DFT results

BaSrTe2O8 (space group R-3) by HSE → lowest ω<sub>opt</sub>(Γ) (< 0 if imaginary) -45.96 cm-1
SrCaS2 (space group R-3m) by r2SCAN-L → ΔE<sub>f</sub> -2.37 eV/atom
AsTe (space group I4/mmm) by rVV10 → ΔE<sub>f</sub> 0.09 eV/atom
ordered AgInSe<sub>0.5</sub>S<sub>0.5</sub>Te (space group P1) by HSE → computed minimum direct band gap 1.042 eV
Pt<sub>5</sub>Ag<sub>4</sub> (space group I4/mmm) by DFT-LDA → computed band-gap energy 0.00 eV
BeZn4S5 (space group I-4m2), -1.2% biaxial strain in the (001) plane by HSE → lowest ω<sub>opt</sub>(Γ) (< 0 if imaginary) 71.73 cm-1
CsCo<sub>2</sub>P<sub>2</sub> (space group I4/mmm) by r²SCAN → lattice constant a 3.669 Å, lattice parameter c 14.60 Å, mass density 5.285 g/cm^3, average nearest-neighbor distance ⟨d<sub>NN</sub>⟩ 2.462 Å, shortest P–neighbor distance in the first coordination shell 2.182 Å, maximum first-shell bond length around phosphorus 2.182 Å
BaPdZnAl (space group R3m) by GGA-PBEsol (remark: without LO-TO splitting) → highest optical phonon frequency at Γ 286 cm-1
NiAu<sub>7</sub> (space group Fm-3m) by r²SCAN → D(E) averaged from about 0.2 eV below to about 0.2 eV above E<sub>F</sub> 0.370 states/eV per atom
SrPtTeO<sub>6</sub> (space group P312), -1.5% (0001) biaxial strain by r2SCAN+D3(BJ) (remark: without LO-TO splitting) → highest optical phonon frequency at Γ 689 cm-1
SnSi7 (space group P3m1), +3.6% biaxial strain in the (0001) plane, other dimensions held by r²SCAN → average nearest-neighbor distance ⟨d<sub>NN</sub>⟩ 2.421 Å, shortest Sn–neighbor distance in the first coordination shell 2.549 Å, maximum first-shell bond length around tin 2.631 Å
wurtzite magnesium selenide, -2.4% (10-10) biaxial strain by DFT-LDA → cell volume per atom 25.3 Å3/atom
PoTeSe<sub>4</sub> (space group P2/m) by rVV10 → cell volume per atom 29.4 Å3/atom
BaZnBiF (space group P4/nmm) by HSE (remark: doubtful: it includes the strain energy of another functional's geometry) → ΔE<sub>f</sub> -1.85 eV/atom
VO<sub>2</sub>F (vanadium dioxyfluoride) (space group Imma), keeping the TaO<sub>2</sub>F lattice by HSE → computed band-gap energy 1.11 eV
In<sub>2</sub>Te<sub>5</sub> (diindium pentatelluride) (space group I4/m) by GGA-PBEsol → bulk elastic modulus 20 GPa